Calculated properties

HSE run on Ti9Ta2Pd16 (space group Fmm2), far pair finished: electronic density of states near the Fermi level (within about 0.4 eV) = 0.529 states/eV per atom